Calculated properties

Formula  Space group  Theory  Result
InSc2  I4/mmm, No. 139  r2SCAN meta-GGA  V/N 23.4 Å3/atom
SrB2O4  Cccm  HSE06 hybrid DFT  calculated band-gap energy 6.85 eV
CdZn4Mg6Si  Cmmm, No. 65  DFT (PBEsol)  lowest zone-center optical phonon frequency (negative if imaginary) 53.10 cm^-1
Ga2ZnGeO6  P-6m2, No. 187  DFT (PBEsol)  enthalpy of formation -1.58 eV per atom